| Compound | Case | Method | Remark | Result |
|---|---|---|---|---|
| pristine aluminum (111) substrate | W atom (in C4O4W; bonded to 4 C, and to 4 Al of the surface) of the adsorbed product of the step W(CO)5* → W(CO)4* + CO* (earlier: W(CO)6 dissociates at its bond to CO), adsorbed at a surface density of 0.91 × 10¹⁴ per cm² | r2SCAN on r2SCAN+rVV10 geometries | the product may have lower forms | Bader charge of W (ground state) 0.29 e; Bader charge of W (with the core hole, counting its charge) -0.18 e; adsorbate's gain of Bader electrons with the core hole (which overstates the charge transfer) 1.12 |
| amorphous gallium-zinc oxide (1:1 Ga:Zn) | O atom (bonded to 1 Ga and 2 Zn; 2.50 Å from the defect) at interstitial H (charge +1; as a hydroxyl; nearest metals Ga at 2.4 Å, Zn at 2.6 Å, Ga at 3.2 Å, Zn at 3.4 Å and Zn at 3.6 Å) | r2SCAN meta-GGA | such values missed their lab check; a learned potential made the glass; includes a lasting rearrangement of the glass | quadrupole coupling C_Q of ¹⁷O 3.97 MHz; field-gradient asymmetry η 0.57 |
| gaseous Ru(allyl)(cod) | name: (allyl)(1,5-cyclooctadiene)ruthenium | binary-encounter-Bethe (BEB) theory on G0W0 levels//ωB97X-D3(BJ) | not checked against measurements | total electron-impact ionization cross section at 8 eV 0.277 Å²; total electron-impact ionization cross section at 10 eV 1.98 Å²; total electron-impact ionization cross section at 12 eV 4.22 Å²; total electron-impact ionization cross section at 15 eV 8.88 Å²; total electron-impact ionization cross section at 20 eV 17.2 Å²; total electron-impact ionization cross section at 30 eV 28.8 Å² |
| antiferrodistortive STO | vanadium on the Ti site, charge +1, atom: Ti with 6 O at 1.85 to 2.15 Å, 3.9 Å from the defect | r2SCAN ΔSCF | such values missed their lab check, which had only other elements | core-level Ti 2p binding-energy shift (relative to the perfect crystal) -0.03 eV; initial-state part of the Ti 2p shift (relative to the perfect crystal) -0.08 eV; final-state (screening) part of the Ti 2p shift (relative to the perfect crystal) 0.05 eV |
| amorphous In-Ga-Zn oxide (In:Ga:Zn = 2:1:3) | Zn atom (neighbours O at 1.90, 1.91, 2.04, 2.19 and 2.43 Å; nearest metal Zn at 2.58 Å; 2.49 Å from the defect) at interstitial H (charge +1; as a hydroxyl; nearest metals Zn at 2.4 Å, Zn at 2.5 Å, In at 2.5 Å, Ga at 2.7 Å and In at 2.7 Å) | r2SCAN ΔSCF | not checked against measurements; a learned potential made the glass; includes a lasting rearrangement of the glass; without the cell's charged background, about 0.2 eV higher per unit of positive charge | core-level Zn 2p binding-energy shift (relative to its element's mean in the defect-free film) -0.01 eV |
| silicon | Co interstitial, charge 0, spin 1/2, about D3d symmetry, nucleus: Si with 1 Co at 2.33 Å and 4 Si at 2.33 to 2.43 Å, 2.33 Å from the atom with the most spin, mean of 6 alike | r2SCAN on HSE06 geometries | not HSE06's ground state; the isotropic part lacks core polarization | isotropic ²⁹Si hyperfine coupling a 11.3 MHz; axial ²⁹Si hyperfine coupling b (A∥ = a + 2b) -0.54 MHz |
| amorphous In-Ga-Zn oxide (In:Ga:Zn = 2:1:1) | Ga atom (bonded to 4 O; 2.68 Å from the defect) at interstitial H (charge +1; as a hydroxyl; nearest metals Zn at 2.5 Å, In at 2.5 Å, Ga at 2.7 Å, In at 2.7 Å and In at 2.9 Å) | r2SCAN meta-GGA | not checked against measurements; a learned potential made the glass; includes a lasting rearrangement of the glass; without the cell's charged background, about 0.2 eV higher per unit of positive charge; with the core hole its sign may differ | initial-state Ga 1s binding-energy shift (relative to its element's mean in the defect-free film) -0.12 eV; initial-state Ga 1s binding-energy shift (relative to the same atom without the defect) 0.15 eV |
| amorphous In-Ga-Zn oxide (In:Ga:Zn = 1:1:4) | Ga atom (bonded to 4 O at 1.82 to 1.88 Å), defect-free, quenched sample 5 | LAK on r2SCAN geometries | such values missed their lab check; a learned potential made the glass | quadrupole coupling C_Q of ⁷¹Ga 10.7 MHz |